At the GGA-PBE level, the (100) surface of Ag2IBr [P4/nmm] (6.4 Å film) shows a mean distance to the nearest neighbour of 2.626 Å, a distance between the film's outermost nuclei of 6.425 Å and a shortest distance between two atoms of 2.505 Å.

According to GGA-PBE, a (10-10)-oriented surface of palladium nickel silicide PdNiSi [P-62m] (15.9 Å film) has a mean distance to the nearest neighbour of 2.360 Å, a distance between the film's outermost nuclei of 14.61 Å and a shortest distance between two atoms of 2.280 Å.

At the GGA-PBEsol level, a (11-20)-oriented surface of intermetallic CoNi [P-6m2] (6.1 Å film) shows a mean distance to the nearest neighbour of 2.369 Å, a distance between the film's outermost nuclei of 4.745 Å and a shortest distance between two atoms of 2.341 Å.

According to GGA-PBEsol, the (10-11) surface of Ba2P [R-3m] (11.7 Å film) has a mean distance to the nearest neighbour of 3.078 Å, a distance between the film's outermost nuclei of 9.245 Å and a shortest distance between two atoms of 3.019 Å.

At the GGA-PBE level, the (001) surface of KMnS2 [C2/c] (4.9 Å film) shows a mean distance to the nearest neighbour of 2.438 Å, a distance between the film's outermost nuclei of 3.583 Å and a shortest distance between two atoms of 2.109 Å.

At the GGA-PBEsol level, a (001)-oriented surface of PbSO3 (lead sulfite) [Pnma] (13.5 Å film) shows a mean distance to the nearest neighbour of 1.735 Å, a distance between the film's outermost nuclei of 13.02 Å and a shortest distance between two atoms of 1.507 Å.

According to GGA-PBE, a (100)-oriented surface of intermetallic Na2Au3 [Immm] (7.1 Å film) has a mean distance to the nearest neighbour of 2.839 Å, a distance between the film's outermost nuclei of 4.836 Å and a shortest distance between two atoms of 2.672 Å.

At the GGA-PBE level, a (11-20)-oriented surface of indium aluminum arsenide In4AlAs5 [R3m] (8.6 Å film) shows a mean distance to the nearest neighbour of 2.601 Å, a distance between the film's outermost nuclei of 7.189 Å and a shortest distance between two atoms of 2.453 Å.